Simulation summary

hydroxylated wurtzite ZnO(0001) with a bridging OH density of 5.6 × 10¹⁴ cm⁻², surface Zn atom (bonded to 4 O; 1.2 Å below the adsorbate-free surface's top heavy atom; one of 2 alike) beside the adsorbed product of the step OH* + aniline → NHPh* + H2O, surface concentration Γ = 0.92 nm⁻²; HSE06 ΔSCF on r2SCAN+rVV10 geometries (remark: the slab has an unscreened polarization field; the slab's own field lowers the top's lines by roughly 0.2 eV against the substrate's; its calibration, in a metal, may not carry over; the product may have lower forms); Zn 2p3/2 XPS binding energy referred to the vacuum level of the surface before adsorption and calibrated to a single measured peak: 1024.41 eV
bare zinc-blende ZnS(110), surface Zn atom (bonded to 3 S; 0.5 Å below the surface's top heavy atom; one of 6 alike); r2SCAN ΔSCF on r2SCAN+rVV10 geometries (remark: its lab check passed, but had no case like this; its calibration, in a metal, may not carry over); Zn 2p3/2 core ionization energy (vacuum-level reference, calibrated using one measured peak): 1027.67 eV
bare amorphous InGaZnO4 substrate, surface Zn atom (bonded to 3 O, and to N of the adsorbate; 1.6 Å below the adsorbate-free surface's top heavy atom) beside reacted SiH(NMe2)3 (split into C6H18N3Si (on O and Zn) and H (on Ga)), surface concentration Γ = 0.86 nm⁻²; r2SCAN ΔSCF on r2SCAN+rVV10 geometries (remark: its lab check passed, but had no case like this; one small patch, and a learned potential made the glass; its calibration, in a metal, may not carry over; other products may be lower); Zn 2p3/2 XPS binding energy referred to the vacuum level of the surface before adsorption and calibrated to a single measured peak: 1027.24 eV